{"formula": "a-SiO2 (4.1 OH/nm²)", "case": "band of the rock of CH3 bonded to C (mixed with the rock of CH2 bonded to C and O; the 3rd highest in wavenumber of 3 such; one mode per cell) at the reacting site after the step O-H* + SiMe3(OEt) → O-SiMe2(OEt)* + CH4, simulation cell of 1.5 nm²", "xc": "PBEsol", "remark": "not checked against measurements; one small patch, and a learned potential made the glass; the product may have lower forms", "integrated IR absorption intensity per cell, polarised along the surface normal [km/mol]": 0.4}
{"formula": "non-crystalline In-Zn oxide of metal composition In:Zn = 2:1", "case": "In atom (bonded to 6 O at 2.12 to 2.30 Å) (the lower in coupling of 2 such), pristine, quenched model 8", "xc": "r2SCAN", "remark": "such values missed their lab check, which had only other elements; a learned potential made the glass", "indium-115 quadrupolar coupling C_Q [MHz]": 47, "quadrupolar asymmetry": 0.83}
{"formula": "gaseous Co(C13H24N2)(CH2SiMe3)2 (C13H24N2 has SMILES Cc1c(C)[n+](C(C)(C)C)[c-]n1C(C)(C)C, CH2SiMe3 has SMILES C[Si](C)(C)[CH2-])", "case": "of the crystal in space group P21/c, Z = 4 (primitive cell)", "xc": "r2SCAN on an unrelaxed geometry taken from a crystal", "energy of the S = 1/2 state relative to the S = 3/2 state [kJ/mol]": 55, "energy of the S = 5/2 state relative to the S = 3/2 state [kJ/mol]": 364}
{"formula": "H2(ads) → 2 H(ads) on Mo(110) with 10.7 preadsorbed F atoms per nm²", "case": "A = 1.12 nm²", "xc": "harmonic transition-state theory on RPBE//rev-vdW-DF2", "remark": "the layer has a lower arrangement that the search missed; any barrier to entering the layer is left out", "log10 of the reactive sticking probability at 300 °C, assuming no blocking by the layer": -4.0}
{"formula": "zircon-type hafnium silicate", "case": "complex formed by a substitutional lanthanum impurity at the hafnium site and a substitutional lanthanum impurity at the hafnium site, charge -1, spin 1/2, about C2h symmetry, nucleus: Si with 4 O at 1.60 to 1.61 Å, 1.61 Å from the atom with the most spin, mean of 2 alike", "xc": "HSE06", "local spin population from Voronoi analysis [electrons]": -0.009, "net s-electron spin within the atom's projector augmented-wave sphere [electrons]": -0.002, "p-orbital spin population in the atom's PAW sphere [electrons]": -0.005, "d-orbital spin population in the atom's PAW sphere [electrons]": -0.002}
{"formula": "an O vacancy near the interface of amorphous Al2O3 on SnO(001)", "case": "6.0 Å into the amorphous Al2O3 from interface 1, total charge +1, reaction: H in the O vacancy → the vacancy + H on a nearby anion", "xc": "r2SCAN+rVV10 + transition-state theory with a kT/h prefactor", "remark": "one path at one site in one model; not checked against measurements", "base-10 logarithm of the zero-point-corrected forward rate in s⁻¹ at 125 °C": -18.8, "base-10 logarithm of the zero-point-corrected forward rate in s⁻¹ at 400 °C": -5.6}
{"formula": "gaseous WOCl4(AsH3)", "case": "name: (arsine)tetrachlorooxotungsten", "xc": "binary-encounter-Bethe (BEB) theory on G0W0 levels//ωB97X-D3(BJ)", "remark": "not checked against measurements", "total ionization cross section at an incident electron energy of 12 eV [Å²]": 0.504, "total ionization cross section at an incident electron energy of 15 eV [Å²]": 3.43, "total ionization cross section at an incident electron energy of 20 eV [Å²]": 9.68, "total ionization cross section at an incident electron energy of 30 eV [Å²]": 17.7, "total ionization cross section at an incident electron energy of 50 eV [Å²]": 23.8, "total ionization cross section at an incident electron energy of 70 eV [Å²]": 24.8}
{"formula": "gaseous BI2", "case": "name: boron diiodide", "xc": "binary-encounter-Bethe (BEB) theory on G0W0 levels//ωB97X-D3(BJ)", "remark": "not checked against measurements", "peak position of the electron-impact ionization cross section [eV]": 54}
{"formula": "the aqueous cleavage of the W-O bond of WO2(OH)-OWO2OH (a cluster model of WO3) by oxalic acid", "case": "3 further explicit waters, etchant at 1 mol/L, a path on which the metal first binds the new group", "xc": "ωB97M-V/C-PCM//B3LYP-D4", "remark": "this method missed its lab check; no saddle was found, so a constrained structure stands in for it; includes the metal's uptake of water; the metal may hold too few waters; forms with a further bridge, which can be much lower, were left out", "relative free energy of TS2 at 25 °C (W-O bond formation, separated reactants taken as zero) [kJ/mol]": -28.4}
{"formula": "TiB2", "sg": "P6/mmm", "case": "C migration by the interstitial mechanism, at the highest saddle for diffusion in three dimensions, C next to 2 B, host B displaced off the lattice sites", "xc": "r2SCAN", "ħω of C (softer of two modes perpendicular to the path, fixed host) [meV]": 52, "energy ħω of the higher of the two C modes transverse to the diffusion path (frozen lattice) [meV]": 144}
{"formula": "outward diffusion of Cl at the Ru(0001) surface", "case": "1.7 Cl atoms/nm², from its most stable site 2.15 to 4.3 Å deep to that on the surface", "xc": "rev-vdW-DF2", "remark": "not checked against measurements; metastable, as a structure with a displaced host atom lies over 1 eV lower; the saddle leads to a state with a displaced host atom; not the effective barrier, as the route passes a lower minimum that would trap the atom", "saddle-point energy relative to the initial site, ZPE not included [eV]": 0.10}
{"formula": "the aqueous cleavage of the Sc-N bond of ScF2(H2O)-NHSc(OH)2(H2O) (a cluster model of ScN) by HF with H3O⁺", "case": "3 further explicit waters, etchant at 1 mol/L, its parts already together, a path on which the metal first binds the new group", "xc": "ωB97M-V/SMD//B3LYP-D4", "remark": "this method missed its lab check; the change with temperature is unreliable; the metal has fewer neighbors than in many solids, so may react far more easily than its film; the metal may hold too few waters; ωB97M-V's barriers on metals are below measured ones; forms with a further bridge, which can be much lower, were left out", "maximum Gibbs energy rise from the reactants or any minimum to a later transition state at 80 °C [kJ/mol]": 59.7, "log10(k_Eyring/s⁻¹) per bond at 80 °C with 1 mol/L pre-associated etchant": 4.0}
{"formula": "monoclinic HfO2", "sg": "P21/c", "case": "Ca on Hf's site next to a vacancy of O, charge -2, on the O site with 3 Hf at 2.04 to 2.14 Å, atom: Ca with 6 O at 2.20 to 2.46 Å, part of the defect", "xc": "r2SCAN ΔSCF", "remark": "such values missed their lab check, which had only other elements", "Ca 2p binding energy minus that of calcium substituting for hafnium in charge state -2 [eV]": -0.27, "initial-state contribution to the Ca 2p core-level shift relative to substitutional Ca on the Hf site in charge state -2 [eV]": 0.31, "Ca 2p XPS shift due to final-state effects (referenced to calcium substituting for hafnium in the -2 charge state) [eV]": -0.58}
{"formula": "amorphous InGaZnO4 with 6.9 OH per nm²", "case": "band of the bend of OH bonded to Ga and Mo (the higher in wavenumber of 2 such; one mode per cell) at the reacting site after the step O-H* + MoO2Cl2 → O-MoO2Cl* + HCl, 1.2 nm² cell", "xc": "r2SCAN+rVV10", "remark": "such values missed their lab check in r2SCAN+rVV10; one small patch, and a learned potential made the glass; the product may have lower forms", "harmonic wavenumber [cm⁻¹]": 893, "ν̃_harm with H replaced by ²H [cm⁻¹]": 680}
{"formula": "AlH(CH3) on the Al/Ru-terminated (110) surface of RuAl", "xc": "rev-vdW-DF2", "remark": "this method missed its lab check", "formation energy with respect to solid Al and gas-phase CH4 [eV]": -1.68}
{"formula": "OH-terminated amorphous Al2O3 (7.2 OH nm⁻²)", "case": "W atom (bonded to 4 N, and to O of the surface) of intact adsorbed W(NtBu)2(NMe2)2, adsorption density 0.45 nm⁻²", "xc": "r2SCAN ΔSCF on r2SCAN+rVV10 geometries", "remark": "its lab check passed, but had no case like this; one small patch, and a learned potential made the glass; the surface is metastable, as it has a lower form; its calibration, in a metal, may not carry over; at best metastable, as a reacted form is lower; less sure for a transition metal in a compound", "E_B(W 4f7/2) (adsorbate-free surface E_vac = 0, calibrated to one experimental line) [eV]": 38.63}
{"formula": "β-Si3N4(0001) with 6.0 NH2 and 6.0 NH per nm²", "case": "band of the rock of CH2 bonded to two C (mixed with the bend of CH bonded to two C and Ru; the lower in wavenumber of 2 such; one mode per cell) at the reacting site after the step Ru(chd)(CO)3 → Ru(chd)(CO)2* + CO (chd = 1,3-cyclohexadiene), 1.5 nm² cell", "xc": "rev-vdW-DF2", "remark": "such values missed their lab check in r2SCAN+rVV10; the product may have lower forms", "harmonic wavenumber [cm⁻¹]": 787}
{"formula": "clean (001) facet of m-ZrO2", "case": "etch step SF6(g) → F (on 2 Zr) + SF5 (on 1 O and 1 Zr) (SF6 breaking its S-F bond), cell area 1.07 nm²", "xc": "HSE06-D3(BJ)//r2SCAN+rVV10", "remark": "not checked against measurements; a lower path may exist; the surface is metastable, as it has a lower form", "intrinsic activation energy (relative to the adsorbed reactant) [eV]": 1.56, "energy of the transition state relative to the isolated reactants [eV]": 1.21, "E_b,rev [eV]": 4.36, "overall barrier (largest rise from any state to a later one) [eV]": 1.56}
{"formula": "CH3CH(CH3)OH* → CH3CH(CH2)OH* + H* on Cp-precovered Ir(111) (1.9 Cp/nm²)", "case": "A = 1.61 nm²", "xc": "r2SCAN+rVV10//rev-vdW-DF2", "remark": "the same calculation in rev-vdW-DF2 missed its lab check on clean surfaces' barriers; the layer has a lower arrangement that the search missed", "activation barrier relative to the adsorbed reactant [eV]": 0.73, "energy of the activated complex relative to the reactant in the gas phase [eV]": -0.14}
{"formula": "non-crystalline In-Ga oxide of metal composition In:Ga = 1:5", "case": "Ga atom (bonded to 5 O; 3.71 Å from the defect) at interstitial H (charge -1; as H on metal; nearest metals Ga at 1.7 Å, In at 1.8 Å, Ga at 2.3 Å, In at 2.8 Å and Ga at 3.6 Å)", "xc": "LAK on r2SCAN geometries", "remark": "such values missed their lab check; a learned potential made the glass; usually not the lowest form at this charge", "⁷¹Ga quadrupole coupling constant (C_Q) [MHz]": 19.7}
{"formula": "H atom on the mixed Al/Ni-terminated NiAl(110) surface bearing 4.9 Al(CH3)/nm²", "case": "A = 1.64 nm²", "xc": "optB88-vdW//rev-vdW-DF2", "remark": "the same calculation in rev-vdW-DF2 missed its lab check on clean surfaces; the clean surface's cell may differ in width", "ΔE_ads relative to the clean surface (positive = weaker adsorption) [eV]": 0.10}
{"formula": "defect-free freestanding 1H-WS2 monolayer with one Se atom on it", "case": "where it comes down on the surface", "xc": "r2SCAN+rVV10", "out-of-plane distance from the sheet's midplane [Å]": 3.61, "q_Bader(Se) [e]": -0.09, "μ_Se (PAW sphere) [Bohr magnetons]": 0.00, "distance d(Se–S) from the guest Se to the sheet's closest S [Å]": 2.10, "maximum displacement magnitude u_max among sheet atoms [Å]": 0.05, "total magnetization [Bohr magnetons]": 0.00}
{"formula": "In2O3 (amorphous)", "case": "O atom (neighbours In at 2.05 Å (which has 6 O), In at 2.14 Å (6 O), In at 2.24 Å (7 O), In at 2.57 Å (6 O)), defect-free quenched configuration #6, spectral broadening 1 eV, measured ZnO peak used as the energy calibration standard", "xc": "r2SCAN with a full core hole", "remark": "such values missed their lab check; a learned potential made the glass", "oxygen K-edge XAS onset (0.25 Mb cross-section threshold) [eV]": 531.51, "centroid energy of the O K-edge absorption spectrum between 528 and 548 eV [eV]": 538.12, "photon energy of the 1st of 2 absorption maxima at the oxygen K edge [eV]": 533.3, "O K-edge NEXAFS peak energy (2nd peak out of 2) [eV]": 537.8}
{"formula": "gaseous SeMe(NHtBu)", "case": "name: (tert-butylamido)(methyl)selenium", "xc": "ωB97M-V//ωB97X-D3(BJ)", "remark": "the ion is at best metastable", "Se 4p AO contribution to the excess-electron MO (fragmented anion) [%]": 95, "root-mean-square (RMS) radius of the attached electron's orbital in the fragmented anion [Å]": 1.6}